Simulation summary

thermal ALD of Mo on Mo(111) from MoO2(acac)2, then N2H4, doses: 10 Pa for 2 s then 100 Pa for 10 s, with 5 s purges, acac: acetylacetonate; a mean-field microkinetic model on rev-vdW-DF2 (worse than guessing on published processes) (remark: this model missed its lab check; the precursor already loosens a ligand as it lands; the model has no sink for the precursor's carbon, so any that stays limits growth; saturation is unsure, as dense layers rebuild the surface; no growth of Mo, with solid MoC favoured; that may be false, as this functional puts deposition too far uphill; not yet steady); net GPC (Mo, 300 °C): 0.00 atoms/nm²
MgO(111) covered with bridging OH at 13.1 per square nanometre, band of the antisymmetric Hf-N stretch of N bonded to two C and Hf (mixed with the rock of CH3 bonded to N; one mode per cell) at the reacting site after the step O-H* + Hf(NMe2)4 → O-Hf(NMe2)3* + HNMe2, 0.9 nm² surface cell; rev-vdW-DF2 (remark: not checked against measurements; the product may have lower forms); infrared band strength per cell for out-of-plane polarisation: 0.2 km/mol
dissociation of [Bi(NO$_3$)(H$_2$O)$_7$]²⁺ into [Bi(NO$_3$)(OH)(H$_2$O)$_5$]⁺, H$_2$O and H⁺ in water, ligand, in any protonation state: nitrate; ωB97M-V/SMD//B3LYP-D4 with 12 explicit outer waters plus a DLPNO-CCSD(T) correction found without them (remark: the same calculation in ωB97M-V/SMD missed its lab check; the method's mean absolute error on like measurements is 1.9 log units; a species often fell apart among outer waters; a species may have a lower form); dissociation constant (pKa, 25 °C): 2.7
N on O's site with added H near the interface of amorphous Al2O3 on amorphous InGaZn4O7, 2.2 Å into the amorphous InGaZn4O7 from interface 1; HSE06 (remark: one site in one model; the passivant doesn't stay bonded at the defect; its depth differs with its charge; not checked against measurements); energy required to remove the H atom to a free neutral atom at fixed defect charge +1: 4.76 eV